Computed values

Within r2SCAN, monoclinic Cs2RbTl3I6 (C2/m) ((001) in-plane biaxial strain of -1.2%) is found to have an energy difference ΔE with respect to the unstrained lattice of 0.552 meV per atom and an average in-plane stress (tensile positive) of -0.142 GPa. Within PBEsol, Ta2VFe3 (R-3m) (+4.5% biaxial strain in the (0001) plane) is found to have a cell volume per atom of 13 A^3/atom. Within HSE06, CuY2PSe2 (I-4m2) is found to have a computed bandgap energy of 1.6 eV. Within HSE06, hexagonal Sc4GaC2Bi (P-6m2) (at the lattice parameters of Sc4GaC2Sb) is found to have a C33 of 213.0 GPa, a C44 of 59.83 GPa, a Poisson's ratio (Voigt–Reuss–Hill average) of 0.233, a polycrystalline longitudinal elastic wave velocity v_l of 5.955 km s⁻¹, a transverse sound velocity v_t of the polycrystalline aggregate of 3.512 km s⁻¹ and a Debye temperature (elastic) of 445.9 K. Within r²SCAN+D3(BJ), monoclinic ordered W0.5Mo0.5S2 (Cm) is found to have a cell volume per atom of 18 A^3/atom. trigonal Ca2SF2 (P-3m1) was studied in r2SCAN (remark: doubtful), where its orientationally averaged effective hole mass (harmonic average) equals 1.188 m_e. tetragonal SrY2Cl8 (P4/mmm) was studied in DD-r²SCANH, where its computed direct gap E_g,dir equals 6.010 eV. Within r2SCAN, orthorhombic Au7Ni2In2 (Immm) is found to have an average DOS within approximately ±0.4 eV of the Fermi level of 0.457 states/eV per atom. rhombohedral W2GaC (R-3m) (at the lattice parameters of Nb2GaC) was studied in SevenNet-0 (machine-learned potential), where its C44 equals 10.27 GPa, its Poisson's ratio (Voigt–Reuss–Hill average) equals 0.284, its polycrystalline longitudinal elastic wave velocity v_l equals 2.512 km s⁻¹, its transverse sound velocity v_t of the polycrystalline aggregate equals 1.379 km s⁻¹ and its Debye temperature (elastic) equals 186.3 K. Within PET-OMAD-S (machine-learned potential), tetragonal AgScSiSe4 (I-4) (remark: without LO-TO splitting) is found to have a highest phonon wavenumber at q = 0 (without LO–TO splitting) of 417 cm^-1. Within LDA, CuAgB2Se4 (I-4) is found to have a heat of formation of -0.1 eV per atom. Within r²SCAN-L, Cl (Pbca) (at 2 GPa) is found to have an orientationally averaged effective hole mass (harmonic average) of 2.845 m_e. Within LAK, In5GaAs3Sb3 (Pmm2) (remark: doubtful: it includes the strain energy of another functional's geometry) is found to have a heat of formation of -0.3 eV per atom. Within r2SCAN, tetragonal NpAsTe (P4/nmm) (uniaxially strained by +2% along [001]) is found to have a net spin moment of 1.2 Bohr magnetons per atom. Within HSE06, tetragonal K2BaIrO4 (I-4m2) ((001) in-plane biaxial strain of -1%) is found to have a cell length a of 6.263 Å, a lattice constant c of 7.148 Å, a density ρ of 5.587 g/cc, a nearest-neighbor distance averaged over all atoms of 2.219 Å, a minimum distance from Ba to its nearest neighbors of 2.863 Å and a maximum first-shell bond length around barium of 2.863 Å. monoclinic Ag4Cd2SnGeS8 (Pm) was studied in HSE06, where its computed direct gap E_g,dir equals 1.613 eV. Pb3SnBeTe5 (R3m) was studied in MACE-MPA-0 (machine-learned potential), where its heat of formation equals -0.2 eV per atom. orthorhombic BaTeBr (Immm) was studied in PBEsol (remark: without LO-TO splitting), where its highest phonon wavenumber at q = 0 (without LO–TO splitting) equals 172 cm^-1. montroydite (mercury monoxide) (Pnma) (uniaxially strained by +1.5% along [100]) was studied in PBEsol+D3(BJ) (remark: doubtful: it relaxed to a cell whose proportions differ from the given one's by over 8%; without LO-TO splitting), where its highest phonon wavenumber at q = 0 (without LO–TO splitting) equals 458 cm^-1. Within HSE06, a 2D form of ordered SnSe0.5Te0.5 is found to have a cell length a of 4.345 Å, a lattice parameter b of 4.649 Å, a nearest-neighbor distance averaged over all atoms of 2.780 Å, a geometric thickness (center to center of the outermost atoms) of 2.865 Å, a minimum distance from Te to its nearest neighbors of 2.903 Å and a maximum first-shell bond length around tellurium of 3.353 Å. Within PBEsol, tetragonal dimagnesium titanate (I4/mmm) is found to have a heat of formation of -2.6 eV per atom. When Mg2TiO4 (Fd-3m) is measured, the formation enthalpy is -2164 kJ/mol (298 K). tetragonal BaSrHfS4 (I4mm) was studied in HSE06, where its cell length a equals 4.926 Å, its lattice constant c equals 15.40 Å, its density ρ equals 4.724 g/cc and its nearest-neighbor distance averaged over all atoms equals 2.633 Å. Within r2SCAN, orthorhombic LiAgAl2Sn2Se8 (Imm2) (uniaxially strained by +0.5% along [001]) is found to have a median optical excitation energy of 4.693 eV, an energy difference ΔE with respect to the unstrained lattice of 0.062 meV per atom and a longitudinal stress in uniaxial tension (+) or compression (−) of 0.190 GPa. rhombohedral HgAl4As4Se (R3m) was studied in r2SCAN, where its heat of formation equals -0.6 eV per atom.